Computed values

Formula	Method	Remark	Adiabatic electron affinity [eV]
gaseous CH3CCCH2	ωB97M-V//ωB97X-D3(BJ)	not checked against measurements	0.65